First-principles data

Formula	Symmetry	Functional	Remark	Result
GeLaO6Sb	P312, no. 149	r2SCAN	signs depend on the cell's orientation	piezoelectric strain constant d14 3.4 pC/N; piezoelectric strain constant d22 -2.1 pC/N
As2Ca3P	P-62m, no. 189	r2SCAN+rVV10 and r2SCAN	signs depend on the cell's orientation	piezoelectric strain constant d11 -0.3 pC/N
N2O5Zr4	I4cm, no. 108	r2SCAN	signs depend on the cell's orientation	piezoelectric strain constant d15 2.3 pC/N; piezoelectric strain constant d31 0.2 pC/N; piezoelectric strain constant d33 -0.1 pC/N
Bi3O12SbW2	P1, no. 1	r2SCAN	signs depend on the cell's orientation	piezoelectric strain constant d11 -3.5 pC/N; piezoelectric strain constant d12 -7.3 pC/N; piezoelectric strain constant d13 10.8 pC/N; piezoelectric strain constant d14 -11.2 pC/N; piezoelectric strain constant d15 -6.1 pC/N; piezoelectric strain constant d16 -84.7 pC/N
SrLaMgRuO6	Pc	r2SCAN and HSE06	signs depend on the cell's orientation	piezoelectric strain constant d31 -1.1 pC/N; piezoelectric strain constant d32 1.3 pC/N; piezoelectric strain constant d33 0.2 pC/N; piezoelectric strain constant d35 -1.3 pC/N
In2TeO6	P321	r2SCAN	signs depend on the cell's orientation	piezoelectric strain constant d11 1.1 pC/N; piezoelectric strain constant d14 -1.6 pC/N
6H-CSi	-	r2SCAN	signs depend on the cell's orientation	piezoelectric strain constant d15 -0.1 pC/N; piezoelectric strain constant d31 0.0 pC/N; piezoelectric strain constant d33 -0.1 pC/N
Ag2GeHgS3Te	Cm, no. 8	r2SCAN+rVV10 and r2SCAN	signs depend on the cell's orientation	piezoelectric strain constant d31 3.4 pC/N; piezoelectric strain constant d32 -1.1 pC/N; piezoelectric strain constant d33 0.1 pC/N; piezoelectric strain constant d35 -0.6 pC/N
CdMgS2	I-42d, no. 122	r2SCAN	signs depend on the cell's orientation	piezoelectric strain constant d14 10.7 pC/N; piezoelectric strain constant d36 10.2 pC/N
melilite-type Be2GeO7Sm2	-	r2SCAN	signs depend on the cell's orientation	piezoelectric strain constant d14 2.7 pC/N; piezoelectric strain constant d36 2.2 pC/N
Ba3O7Ti2	Fmm2, no. 42	r2SCAN	signs depend on the cell's orientation	piezoelectric strain constant d15 -135 pC/N; piezoelectric strain constant d24 -2.4 pC/N; piezoelectric strain constant d31 -14.5 pC/N; piezoelectric strain constant d32 12.5 pC/N; piezoelectric strain constant d33 -23.7 pC/N
CrIn2S6Sc	R3, no. 146	r2SCAN and PBEsol+U	signs depend on the cell's orientation	piezoelectric strain constant d11 -0.6 pC/N; piezoelectric strain constant d14 3.0 pC/N; piezoelectric strain constant d15 4.7 pC/N; piezoelectric strain constant d22 2.1 pC/N; piezoelectric strain constant d31 1.9 pC/N; piezoelectric strain constant d33 -5.3 pC/N
AlNiO8W2	P1, no. 1	r2SCAN+U and HSE06	signs depend on the cell's orientation	piezoelectric strain constant d11 -0.1 pC/N; piezoelectric strain constant d12 0.9 pC/N; piezoelectric strain constant d13 0.3 pC/N; piezoelectric strain constant d14 7.4 pC/N; piezoelectric strain constant d15 2.5 pC/N; piezoelectric strain constant d16 -0.3 pC/N
Ag2BeS4Sn	I-4, no. 82	r2SCAN	signs depend on the cell's orientation	piezoelectric strain constant d14 15.1 pC/N; piezoelectric strain constant d15 -0.4 pC/N; piezoelectric strain constant d31 2.2 pC/N; piezoelectric strain constant d36 3.4 pC/N
AsCaLaTe	R3m, no. 160	r2SCAN+rVV10 and r2SCAN	signs depend on the cell's orientation	piezoelectric strain constant d15 -2.8 pC/N; piezoelectric strain constant d22 1.0 pC/N; piezoelectric strain constant d31 -1.1 pC/N; piezoelectric strain constant d33 2.2 pC/N
BiLaO8V2	I-4m2, no. 119	r2SCAN	signs depend on the cell's orientation	piezoelectric strain constant d15 22.2 pC/N; piezoelectric strain constant d31 10.8 pC/N
Ba2BiCa2SSb	I4mm, no. 107	r2SCAN+rVV10 and r2SCAN	signs depend on the cell's orientation	piezoelectric strain constant d15 -0.2 pC/N; piezoelectric strain constant d31 0.1 pC/N; piezoelectric strain constant d33 -0.8 pC/N
Ba4O10Ti3	Fmm2, no. 42	r2SCAN	signs depend on the cell's orientation	piezoelectric strain constant d15 -151 pC/N; piezoelectric strain constant d24 -4.4 pC/N; piezoelectric strain constant d31 -14.1 pC/N; piezoelectric strain constant d32 11.7 pC/N; piezoelectric strain constant d33 -23.2 pC/N
GeNiO2	P1, no. 1	r2SCAN+U and HSE06	signs depend on the cell's orientation	piezoelectric strain constant d21 -2.7 pC/N; piezoelectric strain constant d22 -11.0 pC/N; piezoelectric strain constant d23 -33.2 pC/N; piezoelectric strain constant d24 18.5 pC/N; piezoelectric strain constant d25 -57.1 pC/N; piezoelectric strain constant d26 26.6 pC/N
AlCu2InS3Se	P1, no. 1	r2SCAN	signs depend on the cell's orientation	piezoelectric strain constant d21 -0.5 pC/N; piezoelectric strain constant d22 -0.3 pC/N; piezoelectric strain constant d23 0.3 pC/N; piezoelectric strain constant d24 0.0 pC/N; piezoelectric strain constant d25 4.3 pC/N; piezoelectric strain constant d26 0.2 pC/N
BaLa2S4	I-42d, no. 122	r2SCAN+rVV10 and r2SCAN	signs depend on the cell's orientation	piezoelectric strain constant d14 -11.6 pC/N; piezoelectric strain constant d36 -10.5 pC/N
Se2Zr	P63mc, no. 186	r2SCAN+rVV10 and r2SCAN	signs depend on the cell's orientation	piezoelectric strain constant d15 -10.1 pC/N; piezoelectric strain constant d31 0.2 pC/N; piezoelectric strain constant d33 1.7 pC/N
Bi4O12Ti3	Cc, no. 9	r2SCAN	signs depend on the cell's orientation	piezoelectric strain constant d31 -9.9 pC/N; piezoelectric strain constant d32 20.6 pC/N; piezoelectric strain constant d33 36.2 pC/N; piezoelectric strain constant d35 -9.9 pC/N
Se5Te	C2, no. 5	r2SCAN+rVV10 and r2SCAN	signs depend on the cell's orientation	piezoelectric strain constant d34 -0.7 pC/N; piezoelectric strain constant d36 7.0 pC/N
Ba4OPSb	I4mm, no. 107	r2SCAN+rVV10 and r2SCAN	signs depend on the cell's orientation	piezoelectric strain constant d15 -0.5 pC/N; piezoelectric strain constant d31 -2.1 pC/N; piezoelectric strain constant d33 6.0 pC/N
CuO8W2Zn	P1, no. 1	r2SCAN and HSE06	signs depend on the cell's orientation	piezoelectric strain constant d21 -2.9 pC/N; piezoelectric strain constant d22 0.7 pC/N; piezoelectric strain constant d23 -3.9 pC/N; piezoelectric strain constant d24 -7.4 pC/N; piezoelectric strain constant d25 -15.4 pC/N; piezoelectric strain constant d26 -2.0 pC/N
InAl3Te4	P63mc	r2SCAN+rVV10 and r2SCAN	signs depend on the cell's orientation	piezoelectric strain constant d15 -3.0 pC/N; piezoelectric strain constant d31 0.1 pC/N; piezoelectric strain constant d33 -3.3 pC/N
CdMg2O3	Cc, no. 9	r2SCAN	signs depend on the cell's orientation	piezoelectric strain constant d11 5.3 pC/N; piezoelectric strain constant d12 -5.7 pC/N; piezoelectric strain constant d13 0.2 pC/N; piezoelectric strain constant d15 6.2 pC/N; piezoelectric strain constant d24 6.7 pC/N; piezoelectric strain constant d26 -10.6 pC/N
BaCaGa4O8	Imm2, no. 44	r2SCAN	signs depend on the cell's orientation	piezoelectric strain constant d15 6.7 pC/N; piezoelectric strain constant d24 -0.6 pC/N; piezoelectric strain constant d31 3.4 pC/N; piezoelectric strain constant d32 3.9 pC/N; piezoelectric strain constant d33 -10.6 pC/N
KNbSi2O7	P4bm	r2SCAN	signs depend on the cell's orientation	piezoelectric strain constant d15 -1.0 pC/N; piezoelectric strain constant d31 1.7 pC/N; piezoelectric strain constant d33 -13.0 pC/N
K3Cu(CN)4	R3c	r2SCAN	signs depend on the cell's orientation	piezoelectric strain constant d15 -10.8 pC/N; piezoelectric strain constant d22 10.1 pC/N; piezoelectric strain constant d31 -11.7 pC/N; piezoelectric strain constant d33 14.1 pC/N
GeMg2N4Sn	Pmn21, no. 31	r2SCAN	signs depend on the cell's orientation	piezoelectric strain constant d15 6.1 pC/N; piezoelectric strain constant d24 4.4 pC/N; piezoelectric strain constant d31 2.3 pC/N; piezoelectric strain constant d32 4.1 pC/N; piezoelectric strain constant d33 -7.0 pC/N